Computed values

| crystal | symmetry | system | theory | remark | result | experiment |
|---|---|---|---|---|---|---|
| Zr4Pd5In | P4/mmm | - | DFT-r2SCAN | - | unit cell dimension a 3.356 Å; lattice parameter c 16.44 Å; ρ 9.076 g/cc; mean NN distance 2.860 Å; min. Zr–1NN distance 2.816 Å; maximum first-shell Zr–neighbour separation r_max 3.356 Å | - |
| carbon diselenide | Pbcn | at 2 GPa | HSE06+D3 | - | H − H(P42/mnm) -15.46 meV per atom | - |
| CuAl2-type dichromium boride | - | uniaxial strain ε = -1% along [001] | DFT-PBEsol | - | reflectance at 589 nm 60.43 %; real part of the complex refractive index at 589 nm 3.743; k at 589 nm 3.917; real part of the complex refractive index at 193 nm 1.275; k at 193 nm 2.406 | - |
| Ti3Ru2Ir | I4/mmm | ε_biax = +2.4% in the (001) plane, all other strains zero | DFT-PBEsol | - | DOS near EF (about ±0.4 eV) 0.948 states/eV per atom; E(ε) − E(0) 24.23 meV per atom; mean in-plane normal stress in the tension-positive convention 11.33 GPa | - |
| Ag2CuPO4 | P1 | - | DFT-PBEsol | - | average volume per atom 12.5 Å3/atom | - |
| Ni2C | P4_2/mnm | cell parameters taken from Ni2N | DFT-r2SCAN | - | mean NN distance 1.886 Å; ⟨dNN⟩ (C site, 6-fold coordination) 1.905 Å | - |
| ZrIr7 | Fm-3m | - | PET-OMat-S (machine-learned potential) | - | B0 291 GPa | - |
| PuFe2Si2 | I4/mmm | - | DFT (LDA) | not the ground state | enthalpy of formation -0.62 eV atom⁻¹ | - |
| As2S5 | C2/m | - | r²SCAN+D3(BJ) | - | calculated bandgap energy 1.40 eV | As2S5 (amorphous): optical gap 2.2 eV (optical absorption edge) |
| Hf3Si2 | P4/mbm | - | DFT-HSE06 | - | enthalpy of formation -0.86 eV atom⁻¹ | - |
| CdHgV2O6 | P1 | - | AM05 | doubtful: it includes the strain energy of another functional's geometry | ΔE relative to the P1 ordered structure (100% unlike pairs) 25.72 meV per atom | - |
| NbMo3C4 | Fmm2 | - | rMS-RPBEl | doubtful: it includes the strain energy of another functional's geometry | enthalpy of formation -0.14 eV atom⁻¹ | - |